Formula	Symmetry	Case	Functional	Remark	Surface energy γ [J/m^2]	lab value
tetragonal LaSiGeTaO8	I-4m2	(100) facet, 3.5 Å thick layer	PBE	doubtful: it includes the strain energy of another functional's geometry	0.79	-
orthorhombic FeNiB2	Amm2	(010) facet, 7.0 Å thick layer	CHGNet 0.3.0 (machine-learned potential)	-	1.56	-
rhombohedral ordered Ga0.2Al0.8As0.6Sb0.4	R3m	(11-20) facet, 6.2 Å thick layer	PBEsol	-	0.69	-
YScAlN3	P3m1	(11-20) surface, 6.3 Å film	MACE-MPA-0+D3(BJ) (machine-learned potential)	-	2.15	-
2H-LiNbS2	-	(10-10) facet, 5.8 Å thick layer	PBE	doubtful: it includes the strain energy of another functional's geometry	1.38	-
trigonal Mg3SSeTe	P3m1	(11-20) facet, 4.3 Å thick layer	r2SCAN	doubtful: it includes the strain energy of another functional's geometry	0.38	-
trigonal ordered Hg0.5Zn0.5Se0.5Te0.5	P3m1	(11-20) facet, 6.5 Å thick layer	PET-MAD-S 1.6 (machine-learned potential)	-	0.26	-
monoclinic Nb2Mo3	C2/m	(100) facet, 19.6 Å thick layer	PBEsol	doubtful: it includes the strain energy of another functional's geometry	3.30	-
hcp palladium	P63/mmc	(10-10) facet, 14.1 Å thick layer	PW91	doubtful: it includes the strain energy of another functional's geometry	1.39	Pd (fcc, Fm-3m): mean surface energy = 2.1 J/m²
W2GeSi3	Amm2	(010) surface, 9.1 Å film	PET-OMAD-S (machine-learned potential)	-	2.07	-
hexagonal ThAl2	P6/mmm	(11-20) facet, 11.0 Å thick layer	BLYP	doubtful: it includes the strain energy of another functional's geometry	1.02	-
trigonal Si2CGe	P3m1	(11-20) facet, 8.5 Å thick layer	WC	-	0.44	-
CoNiSi4	R-3m	(11-20) surface, 7.5 Å film	r2SCAN	doubtful: it includes the strain energy of another functional's geometry	1.72	-
o-hafnium(IV) oxide	Pca21	(100) facet, 13.2 Å thick layer	r2SCAN	-	1.58	-
Sc3InN4	I4/mmm	(100) surface, 11.3 Å film	AM05	doubtful: it includes the strain energy of another functional's geometry	1.18	-
monoclinic Ru2PtNi	Cm	(010) facet, 8.0 Å thick layer	LDA	doubtful: it includes the strain energy of another functional's geometry	3.06	-
L12 Ni3Fe	Pm-3m	(111) surface, 8.1 Å film	PW91	doubtful: it includes the strain energy of another functional's geometry	1.96	-
CoNiSi2	P21	(001) surface, 4.5 Å film	PBE	-	1.29	-
HfSnO4	P21/m	(001) surface, 13.6 Å film	PET-OMat-S+D3(BJ) (machine-learned potential)	-	1.46	-
cubic Pt3Cd	Pm-3m	(111) facet, 6.9 Å thick layer	vdW-DF-C09	doubtful: it includes the strain energy of another functional's geometry	1.93	-
orthorhombic TiW7	Cmmm	(010) facet, 8.9 Å thick layer	PET-OMAD-S (machine-learned potential)	-	3.26	-
rhombohedral MgNiO2	R-3m	(11-20) facet, 8.9 Å thick layer	PBEsol	-	1.98	-
rutile-type zirconium(IV) oxide	-	(001) facet, 4.9 Å thick layer	rigid-ion Morse (force field)	-	3.09	ZrO2 (monoclinic, P21/c): mean surface energy = 3.4 J/m² (surface enthalpy, anhydrous surface, averaged over facets, calorimetry on nanoparticles)
Cd3Zn2S3Se2	R3m	(11-20) surface, 4.0 Å film	AM05	doubtful: it includes the strain energy of another functional's geometry	0.29	-
rocksalt thorium monoantimonide	-	(001) facet, 12.6 Å thick layer	r2SCAN	-	0.66	-
trigonal ordered CsMg0.5Cd0.5Br3	P-3m1	(10-10) facet, 13.1 Å thick layer	r2SCAN	-	0.10	-
B2NP	R3m	(11-20) surface, 4.4 Å film	PET-OMAD-S (machine-learned potential)	-	1.14	-
cubic sodium hydride	Fm-3m	(110) facet, 8.5 Å thick layer	PET-MAD-S 1.6 (machine-learned potential)	-	0.56	-
orthorhombic PtCuAl	Ima2	(010) facet, 9.8 Å thick layer	PBE	-	1.31	-
orthorhombic CaBi2	Cmcm	(001) facet, 4.5 Å thick layer	SevenNet-0 (machine-learned potential)	-	0.29	-
TiPtSi2	Pmn21	(100) surface, 8.1 Å film	PBE	-	1.04	-
trigonal Ba2TiNbS6	P-3m1	(10-10) facet, 17.3 Å thick layer	PBE	doubtful: it includes the strain energy of another functional's geometry	0.29	-